First-principles data

[r2SCAN + spin-orbit coupling] Ba2HfTiS6 (barium hafnium titanium sulfide) [Fm-3m, no. 225]: valence-band split-off energy = 0.047 eV, spin splitting of the valence band = 0.00 meV, valence-band spin-splitting coefficient α = 0.00 eV Å, CB split-off energy = 0.075 eV, conduction-band spin splitting Δ_c = 0.00 meV